Simulation summary

C (space group Fd-3m, #227), N_C, N_defect = 1e20 cm^-3, charge state -1, free-carrier scattering omitted / HSE06 (partly with r²SCAN force constants) + T-matrix and Boltzmann transport (remark: the same calculation in r2SCAN missed its lab check on dopants that give free carriers; from a small supercell, whose images affect the defect strongly) / average rate of phonon scattering by defects at 4 THz from bond-stiffness changes alone: 0.21 ns⁻¹ / average rate of phonon scattering by defects at 6 THz from bond-stiffness changes alone: 1.2 ns⁻¹ / average rate of phonon scattering by defects at 8 THz from bond-stiffness changes alone: 4.6 ns⁻¹ / average rate of phonon scattering by defects at 12 THz from bond-stiffness changes alone: 43 ns⁻¹ / average rate of phonon scattering by defects at 16 THz from bond-stiffness changes alone: 130 ns⁻¹ / average rate of phonon scattering by defects at 24 THz from bond-stiffness changes alone: 63 ns⁻¹
WSi2 (space group I4/mmm), free-standing 0.45 nm thick (110) film, 2 atomic layers, 300 K, current along [1-10] / PBEsol on rescaled r²SCAN geometries (remark: not checked against measurements) / ballistic conductance per unit width at E − EF = -0.2 eV: 3.75 G₀/nm / ballistic conductance per unit width at E − EF = -0.1 eV: 2.84 G₀/nm / ballistic conductance per unit width at E − EF = +0.1 eV: 5.14 G₀/nm / ballistic conductance per unit width at E − EF = +0.2 eV: 4.68 G₀/nm